Computed values

compound; symmetry; system; functional; heat of solution of boron on the nitrogen sublattice [eV]; E_sol(B_N) at the solubility limit [eV]; ΔV per B-for-N substitution [Å^3]
ordered Hf0.25Ti0.75N; Cmmm; dilute limit of B doping; DFT-r2SCAN; -0.56; 0.63; 3.3
hafnium tantalum nitride (HfTaN2); Pbcm; dilute limit of B doping; DFT-r2SCAN; -0.35; 1.03; 3.4
hafnium zirconium nitride (Hf4Zr3N8); C2/m; dilute limit of B doping; DFT-r2SCAN; 1.28; 2.84; 5.6